Q: What does r2SCAN meta-GGA give for La3Zn4Ge2 (No. 12)?
A: The EFG Vzz (Ge) is -5.92 ×10²¹ V/m², the asymmetry parameter η of the Ge EFG tensor is 0.24, the absolute value of eQV_zz/h at the germanium nucleus is 28.1 MHz and the highest nuclear quadrupole resonance frequency of germanium is 4.66 MHz.

Q: What does r2SCAN meta-GGA give for RhZn2Ge (No. 194)?
A: The avg. Im ε_inter for λ from 800 to 2500 nm is 12.

Task: estimate the r2SCAN+rVV10 result for RbK2CdCl5 (Immm).
Answer: absolute value of eQV_zz/h at the potassium nucleus 2.01 MHz, highest nuclear quadrupole resonance frequency of potassium 1.01 MHz, EFG Vzz (Cd) 1.10 ×10²¹ V/m² and asymmetry parameter η of the Cd EFG tensor 0.05

Task: estimate the r2SCAN meta-GGA result for Pd7Cu4Sn (No. 164).
Answer: unscreened free-carrier plasma energy ħω_p 5.22 eV, minimum Drude plasma frequency over polarization directions 5.02 eV, LSPR quality factor −ε′/ε″ (λ = 633 nm) 0.62, solar absorptance αs (opaque) 33 %, daylight transmission at 10 nm thickness 30 % and width of the hyperbolic region 0.00 eV